IrPTe (P213) by LDA → electron effective mass 0.54 m_e
MgS<sub>7</sub>SeZn<sub>7</sub> (P3m1, No. 156) by GW (G₀W₀@PBE) → calculated band gap 3.09 eV